Computed values

HSE06 (partly with r²SCAN force constants) + T-matrix and Boltzmann transport run on zinc-blende GaAs in F-43m, Pb on Ga's site, charge +1, no free-carrier scattering, 1e20 defects/cm³ (remark: the same calculation in r2SCAN missed its lab check on dopants that give free carriers; the defect's scattering is probably a little low; from a small supercell, whose images affect the defect strongly) finished: lattice thermal conductivity at 300 K (with only the defect's force-constant change) = 40.3 W/(m K)
PBEsol (partly with r²SCAN force constants) + T-matrix and Boltzmann transport run on zinc-blende InAs in F-43m, C on In's site, charge +1, no free-carrier scattering, 1e20 defects/cm³ (remark: the same calculation in r2SCAN missed its lab check on dopants that give free carriers; the defect's scattering is probably a little low; from a small supercell, whose images affect the defect strongly; the host's gap nearly or wholly closes in this functional) finished: lattice thermal conductivity at 300 K (free paths limited by boundaries to 20 nm) = 2.38 W/(m K), lattice thermal conductivity at 300 K (free paths limited by boundaries to 100 nm) = 4.45 W/(m K), lattice thermal conductivity at 300 K (free paths limited by boundaries to 1000 nm) = 8.26 W/(m K)
r²SCAN + T-matrix and Boltzmann transport run on InN, Hᵢ center, q = +1, defect density 1×10²⁰ cm⁻³, without phonon-carrier scattering, orientational average (remark: this method missed its lab check on dopants that give free carriers; the defect's scattering is probably a little low; rough, as an atom is too loosely held to be harmonic) finished: lattice thermal conductivity at 300 K (free paths limited by boundaries to 20 nm) = 10.1 W/(m K), lattice thermal conductivity at 300 K (free paths limited by boundaries to 100 nm) = 22.4 W/(m K), lattice thermal conductivity at 300 K (free paths limited by boundaries to 1000 nm) = 41.5 W/(m K)
HSE06 (partly with r²SCAN force constants) + T-matrix and Boltzmann transport run on 4H-CSi in P6₃mc, Hᵢ center, 4H host, 1×10²⁰ defects per cm³ in charge state +1, scattering by free electrons and holes omitted (remark: the same calculation in r2SCAN missed its lab check on dopants that give free carriers; the defect's scattering is probably a little low; rough, as an atom is too loosely held to be harmonic) finished: lattice thermal conductivity at 300 K (perpendicular to c) = 258 W/(m K), lattice thermal conductivity at 300 K (along c) = 208 W/(m K)
r²SCAN + T-matrix and Boltzmann transport run on beta-Ga₂O₃, Feᵢ center, charge +1, 3 unpaired electrons, no free-carrier scattering, 1e20 defects/cm³, axes b < c < a (remark: this method missed its lab check on dopants that give free carriers; the defect's scattering is probably a little low; leaves out scattering by the defect's spin or reorientation; rough, as an atom is too loosely held to be harmonic) finished: lattice thermal conductivity at 300 K (along a) = 10.9 W/(m K), lattice thermal conductivity at 300 K (along b) = 17.2 W/(m K), lattice thermal conductivity at 300 K (perpendicular to a and b) = 14.1 W/(m K)
PBEsol (partly with r²SCAN force constants) + T-matrix and Boltzmann transport run on zinc-blende BP in F-43m, Ta on B's site, charge +2, Ta relaxed off the site, no free-carrier scattering (remark: the same calculation in r2SCAN missed its lab check on dopants that give free carriers; rough, as it's largely extrapolated to long waves; from a small supercell, whose images affect the defect strongly) finished: lattice thermal conductivity at 300 K (1e21 defects/cm³) = 25.2 W/(m K)
HSE06 (partly with r²SCAN force constants) + T-matrix and Boltzmann transport run on OZn, N_{O} center, q = -1, defect density 1×10²⁰ cm⁻³, without phonon-carrier scattering, orientational average (remark: the same calculation in r2SCAN missed its lab check on dopants that give free carriers; the defect's scattering is probably a little low) finished: lattice thermal conductivity at 300 K (with only the defect's force-constant change) = 51.0 W/(m K)
r²SCAN + T-matrix and Boltzmann transport run on wurtzite AlN in P63mc, Si on Al's site, charge +1, no free-carrier scattering, 1e20 defects/cm³, averaged over directions (remark: this method missed its lab check on dopants that give free carriers) finished: lattice thermal conductivity at 300 K (with only the defect's mass change) = 344 W/(m K)
HSE06 (partly with r²SCAN force constants) + T-matrix and Boltzmann transport run on cubic BN, Niᵢ center, charge state +2, 2 unpaired electrons, free-carrier scattering neglected (remark: the same calculation in r2SCAN missed its lab check on dopants that give free carriers; the defect's scattering is probably a little low; leaves out scattering by the defect's spin or reorientation; rough, as it's largely extrapolated to long waves) finished: lattice thermal conductivity at 300 K (1e21 defects/cm³) = 82.8 W/(m K)
PBEsol (partly with r²SCAN force constants) + T-matrix and Boltzmann transport run on wurtzite BeO in P6₃mc, Mg_{Be} center, neutral charge state, isotropic average (remark: the same calculation in r2SCAN missed its lab check) finished: lattice thermal conductivity at 300 K (1e17 defects/cm³) = 371 W/(m K), lattice thermal conductivity at 300 K (1e18 defects/cm³) = 367 W/(m K), lattice thermal conductivity at 300 K (1e19 defects/cm³) = 335 W/(m K), lattice thermal conductivity at 300 K (1e20 defects/cm³) = 208 W/(m K), lattice thermal conductivity at 300 K (1e21 defects/cm³) = 76.5 W/(m K)
HSE06 (partly with r²SCAN force constants) + T-matrix and Boltzmann transport run on cubic In₂O₃, C_{In} center, 1×10²⁰ cm⁻³ of C_In defects with charge +1, C2 host site, C relaxed into an interstitial-vacancy-like configuration, phonon scattering by free carriers ignored (remark: the same calculation in r2SCAN missed its lab check on dopants that give free carriers; rough, as an atom is too loosely held to be harmonic) finished: lattice thermal conductivity at 300 K (with only the defect's mass change) = 12.2 W/(m K)
r²SCAN + T-matrix and Boltzmann transport run on α-Al₂O₃ in R3̄c, Sb_{Al} center, neutral defects, 1 × 10²⁰ cm⁻³, directionally averaged (remark: this method missed its lab check; may not be converged in the phonon mesh) finished: lattice thermal conductivity at 300 K (free paths limited by boundaries to 20 nm) = 10.5 W/(m K), lattice thermal conductivity at 300 K (free paths limited by boundaries to 100 nm) = 15.7 W/(m K), lattice thermal conductivity at 300 K (free paths limited by boundaries to 1000 nm) = 22.0 W/(m K)
PBEsol (partly with r²SCAN force constants) + T-matrix and Boltzmann transport run on GaInO₄Zn in R3m, Sn_{Ga} center, orientationally averaged, ordered configuration, 1×10²⁰ cm⁻³ defects in the +1 charge state, without scattering by free carriers (remark: the same calculation in r2SCAN missed its lab check on dopants that give free carriers; the defect's scattering is probably a little low; the real, disordered material conducts heat much less well) finished: lattice thermal conductivity at 300 K (free paths limited by boundaries to 20 nm) = 5.12 W/(m K), lattice thermal conductivity at 300 K (free paths limited by boundaries to 100 nm) = 9.03 W/(m K), lattice thermal conductivity at 300 K (free paths limited by boundaries to 1000 nm) = 15.4 W/(m K)
HSE06 (partly with r²SCAN force constants) + T-matrix and Boltzmann transport run on zinc-blende InP in F-43m, interstitial Al, charge +3, no free-carrier scattering, 1e20 defects/cm³ (remark: the same calculation in r2SCAN missed its lab check on dopants that give free carriers; the defect's scattering is probably a little low) finished: lattice thermal conductivity at 300 K (with only the defect's force-constant change, as if it had no mass) = 24.9 W/(m K)
r²SCAN + T-matrix and Boltzmann transport run on MgO, Al_{Mg} center, +1 charge state, excluding phonon scattering by free carriers (remark: this method missed its lab check on dopants that give free carriers; the defect's scattering is probably a little low) finished: lattice thermal conductivity at 300 K (1e17 defects/cm³) = 53.8 W/(m K), lattice thermal conductivity at 300 K (1e18 defects/cm³) = 53.7 W/(m K), lattice thermal conductivity at 300 K (1e19 defects/cm³) = 53.3 W/(m K), lattice thermal conductivity at 300 K (1e20 defects/cm³) = 49.9 W/(m K), lattice thermal conductivity at 300 K (1e21 defects/cm³) = 36.1 W/(m K)
r²SCAN + Boltzmann transport (3- and 4-phonon and isotope scattering) run on TeZn (remark: well above measurements, though those samples conduct poorly) finished: lattice thermal conductivity at 300 K (free paths limited by boundaries to 20 nm) = 3.05 W/(m K), lattice thermal conductivity at 300 K (free paths limited by boundaries to 100 nm) = 6.63 W/(m K), lattice thermal conductivity at 300 K (free paths limited by boundaries to 1000 nm) = 13.0 W/(m K)
r²SCAN + T-matrix and Boltzmann transport run on β-N₄Si₃, Ga_{Si} center, q = -1, defect density 1×10²⁰ cm⁻³, without phonon-carrier scattering, orientational average (remark: this method missed its lab check on dopants that give free carriers; the defect's scattering is probably a little low; this method makes the pure crystal's conductivity far too high) finished: lattice thermal conductivity at 300 K (with only the defect's force-constant change) = 143 W/(m K)
HSE06 (partly with r²SCAN force constants) + T-matrix and Boltzmann transport run on monoclinic HfO2 in P21/c, Mg on Hf's site, charge -2, no free-carrier scattering, 1e20 defects/cm³, averaged over directions (remark: the same calculation in r2SCAN missed its lab check on dopants that give free carriers; the defect's scattering is probably a little low; the host's anharmonic force constants fit less well than usual) finished: lattice thermal conductivity at 300 K (free paths limited by boundaries to 20 nm) = 4.75 W/(m K), lattice thermal conductivity at 300 K (free paths limited by boundaries to 100 nm) = 7.08 W/(m K), lattice thermal conductivity at 300 K (free paths limited by boundaries to 1000 nm) = 9.73 W/(m K)
r²SCAN + T-matrix and Boltzmann transport run on diamond (C), F_{C} center, +1 charge state, excluding phonon scattering by free carriers (remark: this method missed its lab check on dopants that give free carriers; rough, as it's largely extrapolated to long waves) finished: lattice thermal conductivity at 300 K (1e21 defects/cm³) = 220 W/(m K)
r²SCAN + T-matrix and Boltzmann transport run on GaN, Br_{N} center, q = +2, defect density 1×10²⁰ cm⁻³, without phonon-carrier scattering, orientational average (remark: this method missed its lab check on dopants that give free carriers; the defect's scattering is probably a little low) finished: lattice thermal conductivity at 300 K (free paths limited by boundaries to 20 nm) = 14.6 W/(m K), lattice thermal conductivity at 300 K (free paths limited by boundaries to 100 nm) = 28.7 W/(m K), lattice thermal conductivity at 300 K (free paths limited by boundaries to 1000 nm) = 51.1 W/(m K)
HSE06 (partly with r²SCAN force constants) + T-matrix and Boltzmann transport run on zinc-blende GaP in F-43m, Sb on Ga's site, charge +2, no free-carrier scattering, 1e20 defects/cm³ (remark: the same calculation in r2SCAN missed its lab check on dopants that give free carriers) finished: lattice thermal conductivity at 300 K (with only the defect's mass change) = 60.6 W/(m K)
r²SCAN + T-matrix and Boltzmann transport run on zinc-blende Ge₀.₅Si₀.₅, Hf_{Si} center, ordered structure, neutral charge state (remark: this method missed its lab check; the real, disordered material conducts heat much less well) finished: lattice thermal conductivity at 300 K (1e17 defects/cm³) = 123 W/(m K), lattice thermal conductivity at 300 K (1e18 defects/cm³) = 107 W/(m K), lattice thermal conductivity at 300 K (1e19 defects/cm³) = 70.7 W/(m K), lattice thermal conductivity at 300 K (1e20 defects/cm³) = 30.6 W/(m K)
HSE06 (partly with r²SCAN force constants) + T-matrix and Boltzmann transport run on cubic AsB, Hᵢ center, 1×10²⁰ cm⁻³ of defects in the -1 charge state, neglecting phonon-carrier scattering (remark: the same calculation in r2SCAN missed its lab check on dopants that give free carriers; from a small supercell, whose images affect the defect strongly) finished: lattice thermal conductivity at 300 K (with only the defect's force-constant change, as if it had no mass) = 205 W/(m K)
r²SCAN + T-matrix and Boltzmann transport run on AlAs, Sb_{As} center, neutral defects at 1e20 cm⁻³ (remark: this method missed its lab check) finished: lattice thermal conductivity at 300 K (free paths limited by boundaries to 20 nm) = 7.90 W/(m K), lattice thermal conductivity at 300 K (free paths limited by boundaries to 100 nm) = 18.0 W/(m K), lattice thermal conductivity at 300 K (free paths limited by boundaries to 1000 nm) = 34.6 W/(m K)
PBEsol (partly with r²SCAN force constants) + T-matrix and Boltzmann transport run on diamond cubic Si in Fd-3m, Ge on Si's site, neutral, 1e20 defects/cm³ (remark: the same calculation in r2SCAN missed its lab check) finished: lattice thermal conductivity at 300 K (with only the defect's mass change) = 87.3 W/(m K), lattice thermal conductivity at 300 K (with only the defect's force-constant change) = 130 W/(m K)
PBEsol (partly with r²SCAN force constants) + T-matrix and Boltzmann transport run on rutile O₂Sn, As_{Sn} center, q = +1, defect density 1×10²⁰ cm⁻³, without phonon-carrier scattering, orientational average (remark: the same calculation in r2SCAN missed its lab check on dopants that give free carriers) finished: lattice thermal conductivity at 300 K (with only the defect's mass change) = 36.3 W/(m K)
PBEsol (partly with r²SCAN force constants) + T-matrix and Boltzmann transport run on zinc-blende AlP in F-43m, As on Al's site, charge +2, no free-carrier scattering (remark: the same calculation in r2SCAN missed its lab check on dopants that give free carriers; the defect's scattering is probably a little low) finished: lattice thermal conductivity at 300 K (1e17 defects/cm³) = 82.6 W/(m K), lattice thermal conductivity at 300 K (1e18 defects/cm³) = 81.9 W/(m K), lattice thermal conductivity at 300 K (1e19 defects/cm³) = 76.0 W/(m K), lattice thermal conductivity at 300 K (1e20 defects/cm³) = 50.2 W/(m K), lattice thermal conductivity at 300 K (1e21 defects/cm³) = 20.1 W/(m K)
PBEsol (partly with r²SCAN force constants) + T-matrix and Boltzmann transport run on m-O₂Zr, C_{Zr} center, q = 0, C displaced into an interstitial–vacancy-like geometry, n_def = 1 × 10²⁰ cm⁻³, isotropic average (remark: the same calculation in r2SCAN missed its lab check; the host's anharmonic force constants fit less well than usual) finished: lattice thermal conductivity at 300 K (free paths limited by boundaries to 20 nm) = 4.18 W/(m K), lattice thermal conductivity at 300 K (free paths limited by boundaries to 100 nm) = 5.76 W/(m K), lattice thermal conductivity at 300 K (free paths limited by boundaries to 1000 nm) = 7.43 W/(m K)